When a neutral Mg-on-Hf antisite in Mg3Hf2TaN6 (C2/m) (36-atom cell) is calculated with DFT-PBEsol, the density of states within about 0.4 eV of the Fermi level is 0.092 states/eV per atom.

We ran DFT-PBEsol on the cesium rubidium palladium hydride CsRbPdH$_{2}$ (Cmcm, no. 63) (remark: doubtful) and found that its static permittivity is 10.5.

We ran DFT-r2SCAN on a neutral Ca vacancy (12-fold site) in Ca6ZnAl (C2/m) (32-atom cell, from the pure elements) and found that its defect formation energy is 1.16 eV.

We ran DFT-r2SCAN on a neutral Li interstitial in Be2HgZnS4 (Cm) (32-atom cell) and found that its calculated widest gap near the Fermi level is 1.343 eV and its calculated gap between filled and empty levels is 0.266 eV.

When a neutral vacant nitrogen site in Al$_{3}$BN$_{2}$P$_{2}$ (P-4m2, no. 115) (cell size N$_{atoms}$ = 64) is calculated with DFT-HSE06, the calculated widest gap near the Fermi level is 0.601 eV, the calculated gap between filled and empty levels is 0.601 eV and the net spin moment of the cell is 1 μB.

We ran DFT-PBEsol on a substitutional tantalum impurity at the tungsten site in a sheet of tungsten diselenide (1/12 substitution) and found that its work function is 5.31 eV.

When SiC$_{2}$N$_{4}$ (Pn-3m, no. 224) is calculated with DFT-HSE06, the calculated band gap is 5.59 eV.

When the (001) surface of intermetallic HfAg (P4/nmm, no. 129) (6.5 Å slab) is calculated with DFT-PBEsol, the density of states within about 0.2 eV of the Fermi level is 1.966 states/eV per atom.